Calculated properties

compound & space group & case & method & remark & result \\
\hline
cubic perovskite cesium magnesium fluoride & - & - & DFT-PBEsol & - & frequency of the lowest Γ-point optical mode (negative values denote imaginary frequencies) 148.8 1/cm; average high-frequency dielectric constant 2.516; directionally averaged long-wavelength refractive index 1.586; optical anisotropy Δn (ne − no) 0.000 \\
1T-tin diselenide & No. 164 & -0.5% isotropic strain within the (0001) plane & PBE+D3(BJ) & - & frequency of the lowest Γ-point optical mode (negative values denote imaginary frequencies) 122.8 1/cm \\
indium monotelluride & No. 194 & - & PBE+D3(BJ) & - & frequency of the lowest Γ-point optical mode (negative values denote imaginary frequencies) 12.84 1/cm \\
YSc4N5 & No. 166 & - & PET-OMAD-S (machine-learned potential) & - & frequency of the lowest Γ-point optical mode (negative values denote imaginary frequencies) 116.5 1/cm \\
Si2GeSn & P3m1 & at 2 GPa & GFN1-xTB (tight binding) & - & frequency of the lowest Γ-point optical mode (negative values denote imaginary frequencies) 35.19 1/cm \\
cristobalite-like boron arsenate & - & - & CHGNet 0.3.0 (machine-learned potential) & - & frequency of the lowest Γ-point optical mode (negative values denote imaginary frequencies) 170.4 1/cm \\
MoSSe & No. 187 & -2.4% uniaxial deformation along [1-100], cell otherwise fixed & GFN1-xTB (tight binding) & doubtful: it relaxed to a cell whose proportions differ from the given one's by over 8% & frequency of the lowest Γ-point optical mode (negative values denote imaginary frequencies) 19.87 1/cm \\
HgCdSe2 & No. 115 & -3% isotropic strain within the (001) plane & PET-OMat-S (machine-learned potential) & - & frequency of the lowest Γ-point optical mode (negative values denote imaginary frequencies) 25.34 1/cm \\
MoZrN2 & No. 164 & - & DFT-PBEsol & - & frequency of the lowest Γ-point optical mode (negative values denote imaginary frequencies) 178.3 1/cm \\
thortveitite (scandium disilicate) & - & - & PET-OMat-S+D3(BJ) (machine-learned potential) & - & frequency of the lowest Γ-point optical mode (negative values denote imaginary frequencies) 134.8 1/cm \\
Ni6Fe5Mn & No. 123 & - & MACE-MPA-0 (machine-learned potential) & - & frequency of the lowest Γ-point optical mode (negative values denote imaginary frequencies) 55.73 1/cm \\
Ti2LaKO6 & No. 123 & +2.4% biaxial strain in (001), no Poisson relaxation & DFT-PBEsol & - & frequency of the lowest Γ-point optical mode (negative values denote imaginary frequencies) -187.8 1/cm; average high-frequency dielectric constant 6.562; directionally averaged long-wavelength refractive index 2.562 \\